Calculated properties

crystal  case  functional  remark  minimum energy thermochemically required for the reaction at 0 K [eV]
gas-phase ion-pair formation e⁻ + SiCl(NMe2) → Si(NMe2)⁺ + Cl⁻ + e⁻  -  r2SCAN-D4//ωB97X-D3(BJ)  not checked against measurements  7.47
W⁺ + Cl + 2e⁻ channel of gas-phase WCl electron ionization  -  B2GP-PLYP-D3(BJ)//ωB97X-D3(BJ)  not checked against measurements; includes a large, rough spin-orbit shift  11.85
electron-induced cleavage of a free Rh(PF3)3 molecule into neutral Rh(PF3)2, the PF3⁺ fragment ion and 2 outgoing electrons  -  r2SCAN-D4//ωB97X-D3(BJ)  not checked against measurements  12.54
gas-phase reaction e + CuO2 → CuO + O⁺ + 2e  -  ωB97M-V//ωB97X-D3(BJ)  not checked against measurements; unsure, as CCSD(T) disagrees; the double hybrid and the other functionals disagree; a ground state's spin is unsure  16.32
Cl atom elimination from SbClBr2 upon gas-phase electron capture to leave the SbBr2⁻ anion  -  r2SCAN-D4//ωB97X-D3(BJ)  not checked against measurements; a ground state's spin is unsure  1.32
gas-phase dissociative ionization e⁻ + InMe2(NH3) → InMe(NH3) + CH3⁺ + 2 e⁻  -  B2GP-PLYP-D3(BJ)//ωB97X-D3(BJ)  not checked against measurements  10.93
the gas-phase ion-pair formation e⁻ + CF3CF=CHF → CF3CFCH⁺ (rearranged) + F⁻ + e⁻  parent molecule: (Z)-1,2,3,3,3-pentafluoropropene  ωB97M-V//ωB97X-D3(BJ)  not checked against measurements  9.65
gas-phase dissociative electron attachment e⁻ + SiCl2(NMe3) → SiCl(NMe3)⁻ (as loosely held pieces) + Cl  -  ωB97M-V//ωB97X-D3(BJ)  not checked against measurements  4.39